{"compound": "Mg2PdZn", "space_group": "P4/mmm", "system": "(110) surface, 4.5 Å film", "method": "PET-OMAD-S (machine-learned potential)", "surface energy per unit area [J/m^2]": 1.0}
{"compound": "m-HfO2", "system": "(001) slab, d_slab = 10.3 Å", "method": "GGA-PBE", "remark": "doubtful: it includes the strain energy of another functional's geometry", "surface energy per unit area [J/m^2]": 1.5}
{"compound": "Pd2AgSn2", "space_group": "P3m1, No. 156", "system": "(11-20) slab, d_slab = 4.4 Å", "method": "GGA-PBEsol", "surface energy per unit area [J/m^2]": 0.9}
{"compound": "TlTaS3", "space_group": "Pnma, No. 62", "system": "(010) slab, d_slab = 3.5 Å", "method": "PET-OMat-S (machine-learned potential)", "surface energy per unit area [J/m^2]": 0.1}
{"compound": "ordered Hf0.5Ti0.5O2", "space_group": "P2/c, No. 13", "system": "(001) slab, d_slab = 7.7 Å", "method": "MACE-MPA-0+D3(BJ) (machine-learned potential)", "surface energy per unit area [J/m^2]": 1.3}
{"compound": "TiTaAl4", "space_group": "Amm2", "system": "(010) surface, 7.8 Å film", "method": "GGA-PBE", "remark": "doubtful: it includes the strain energy of another functional's geometry", "surface energy per unit area [J/m^2]": 1.8}
{"compound": "NbS2", "space_group": "P4_2/mnm, No. 136", "system": "(100) slab, d_slab = 9.0 Å", "method": "GGA-PBEsol", "surface energy per unit area [J/m^2]": 0.6}
{"compound": "TaNb2C3", "space_group": "Immm, No. 71", "system": "(010) slab, d_slab = 6.7 Å", "method": "GGA-PBE", "surface energy per unit area [J/m^2]": 1.5}
{"compound": "IrAl3", "space_group": "R-3m, No. 166", "system": "(11-20) slab, d_slab = 8.6 Å", "method": "GGA-PBEsol", "surface energy per unit area [J/m^2]": 1.7}
{"compound": "KNa2Cl3", "space_group": "Immm, No. 71", "system": "(010) slab, d_slab = 11.8 Å", "method": "WC", "surface energy per unit area [J/m^2]": 0.2}
{"compound": "AlBN2", "space_group": "P3m1, No. 156", "system": "(11-20) slab, d_slab = 12.8 Å", "method": "GGA-PBE", "remark": "doubtful: it includes the strain energy of another functional's geometry", "surface energy per unit area [J/m^2]": 0.4}
{"compound": "B20-type RhGe", "system": "(001) slab, d_slab = 4.9 Å", "method": "MACE-MPA-0 (machine-learned potential)", "surface energy per unit area [J/m^2]": 1.0}
{"compound": "WNb", "space_group": "Cmmm, No. 65", "system": "(100) slab, d_slab = 8.0 Å", "method": "PET-OMat-S (machine-learned potential)", "surface energy per unit area [J/m^2]": 3.0}
{"compound": "In3GaAlSb5", "space_group": "R3m, No. 160", "system": "(11-20) slab, d_slab = 9.0 Å", "method": "PET-OMat-S (machine-learned potential)", "surface energy per unit area [J/m^2]": 0.4}
{"compound": "Zr3CN2", "space_group": "P-3m1, No. 164", "system": "(10-10) slab, d_slab = 5.6 Å", "method": "optB88-vdW", "remark": "doubtful: it includes the strain energy of another functional's geometry", "surface energy per unit area [J/m^2]": 3.0}
{"compound": "GaBSb2", "space_group": "R3m", "system": "(11-20) surface, 4.1 Å film", "method": "MS2", "remark": "doubtful: it includes the strain energy of another functional's geometry", "surface energy per unit area [J/m^2]": 0.5}